the Mn$_{5}$Ir(10$\bar{1}$0) surface (P$\bar{6}$2m) (3.8 Å thick film) was studied in DFT-LDA (remark: doubtful), where its DOS within ~0.2 eV of E$_{F}$ equals 1.431 states/eV per atom, its spin polarization near the Fermi level equals 33.59 % and its largest local magnetic moment (spin contribution) equals 1.921 μ_B.
Within PET-OMAD-S (machine-learned potential), Mg4La2IrRh (Amm2) (remark: without LO-TO splitting) is found to have a highest Γ-point phonon frequency of 253 cm^-1.
the FeRh$_{3}$Al$_{2}$(101) surface (P4/mmm) (5.6 Å thick film) was studied in MACE-MPA-0 (machine-learned potential), where its surface formation energy equals 2.30 J/m^2.
Within HISS, an As-for-P substitution (site 1 of 2) in SrV$_{2}$P$_{4}$O$_{14}$ (P$\bar{1}$) (1/8 substitution) (remark: doubtful) is found to have a theoretical largest gap near E$_{F}$ of 4.669 eV.
Within rev-vdW-DF2, a neutral Mo antisite on the Pt site in Mo$_{2}$RhPt (P4/mmm) (32 atoms per supercell) is found to have a DOS within ~0.4 eV of E$_{F}$ of 0.751 states/eV per atom.
Ir$_{2}$Co (C2/m) was studied in optPBE-vdW, where its theoretical band gap equals 0.00 eV.
Within hybrid DFT (HSE06), La$_{4}$Ag$_{3}$Cu (P4/mmm) (remark: doubtful: it includes the strain energy of another functional's geometry) is found to have a formation enthalpy of -0.24 eV per atom.
the BaBi$_{2}$O$_{6}$(11$\bar{2}$0) surface (P$\bar{3}$1m) (11.2 Å thick film) was studied in DFT (r2SCAN), where its IP equals 7.26 eV.